Calculated properties

- HgGeSe [Pmn21], (110)-oriented surface, 16.6 Å slab: PBEsol γ_surf 0.25 J/m^2
- Rh5CuAl6 [Immm], (001)-oriented surface, 19.1 Å slab: rev-vdW-DF2 (remark: doubtful: it includes the strain energy of another functional's geometry) γ_surf 1.71 J/m^2
- NbMo2Al8 [C2/m], (100)-oriented surface, 4.5 Å slab: HSE06 (remark: doubtful: it includes the strain energy of another functional's geometry) γ_surf 2.19 J/m^2
- Y6Rh5Cu [Cmmm], (010) surface, 21.5 Å film: PBEsol γ_surf 1.35 J/m^2
- Ni2AuCuSn4 [P-3m1], (10-10)-oriented surface, 7.0 Å slab: AM05 (remark: doubtful: it includes the strain energy of another functional's geometry) γ_surf 1.19 J/m^2
- SrCoRuGe2 [I-4m2], (100)-oriented surface, 8.2 Å slab: r2SCAN γ_surf 1.52 J/m^2
- HfGeTe [P4/nmm], (100)-oriented surface, 7.7 Å slab: r2SCAN (remark: doubtful: it includes the strain energy of another functional's geometry) γ_surf 1.18 J/m^2
- Zr2PdAl [P4/mmm], (110)-oriented surface, 10.6 Å slab: MACE-MPA-0 (machine-learned potential) γ_surf 1.59 J/m^2
- Ba2CaS3 [Immm], (010)-oriented surface, 12.3 Å slab: HSE06 γ_surf 0.31 J/m^2
- Sr3Cr2O8 [C2], (100) surface, 12.9 Å film: PBEsol γ_surf 0.65 J/m^2
- Y2Ta2C3 [C2/m], (001)-oriented surface, 10.9 Å slab: SevenNet-0 (machine-learned potential) γ_surf 1.26 J/m^2
- Sc3C [R-3m], (11-20)-oriented surface, 8.2 Å slab: r2SCAN+rVV10 (remark: doubtful: it includes the strain energy of another functional's geometry) γ_surf 1.73 J/m^2
- IrBiSe [P21/c], (010)-oriented surface, 9.5 Å slab: r2SCAN γ_surf 1.06 J/m^2
- SnGe4S2Se3 [R3m], (11-20)-oriented surface, 7.8 Å slab: PBEsol γ_surf 0.30 J/m^2
- CdHg4S2Se3 [I-4m2], (100)-oriented surface, 6.4 Å slab: LDA (remark: doubtful: it includes the strain energy of another functional's geometry) γ_surf 0.44 J/m^2
- TlPO3 [P21/c], (001)-oriented surface, 6.0 Å slab: r2SCAN γ_surf 0.18 J/m^2